DFT results

crystal; space group; case; theory; remark; separation of the niobium–aluminum neighbours most extended by the load when sheared to 24.5% strain [Å]; separation of the niobium–aluminum neighbours most extended by the load when sheared to 28% strain [Å]; separation of the niobium–aluminum neighbours most extended by the load when sheared to 31.5% strain [Å]; separation of the niobium–aluminum neighbours most extended by the load when sheared to 35% strain [Å]; separation of the niobium–aluminum neighbours most extended by the load when sheared to 38.5% strain [Å]
NbAl3; I4/mmm; D022 structure, in shear on (001) along [010], other stresses relaxed; DFT (r2SCAN); past the first instability in r2SCAN; 3.406; 3.503; 3.604; 3.708; 3.821